Simulation summary

compound & space group & case & theory & remark & result \\
\hline
hexagonal TaMo$_{2}$VS$_{8}$ & No. 187 & neutral Ta$_{\mathrm{i}}$, 36-atom cell & rVV10 & - & density of states within about 0.4 eV of the Fermi energy 0.381 states/eV per atom; spin polarisation near the Fermi level -9.96 %; net magnetic moment of the simulation cell (spin only) 3.27 Bohr magnetons; max. atomic spin moment m$_{s}$ 0.736 Bohr magnetons \\
tetragonal NbNaRb$_{2}$OF$_{5}$ & No. 107 & - & PBEsol & doubtful: the average over energy may be far from the value at the Fermi level itself, and can even change the other way & density of states within about 0.4 eV of the Fermi energy 0.293 states/eV per atom \\
Sr2IrNi3Sn4 & P-4m2 & Co substituting for Ni (4-fold site), 1 in 12 & HSE06 & - & ΔE$_{sub}$ 0.83 eV \\
cubic Ga$_{4}$Ni$_{4}$RuFe$_{3}$Mn$_{4}$ & No. 215 & - & LDA & - & density of states within about 0.4 eV of the Fermi energy 0.795 states/eV per atom; spin polarisation near the Fermi level 39.93 %; Voigt–Reuss–Hill shear modulus 88.95 GPa; polycrystalline Young's modulus (Hill) 236.3 GPa; maximum phonon frequency at Γ (simulation cell) 310.0 cm^-1; max. atomic spin moment m$_{s}$ 2.668 Bohr magnetons \\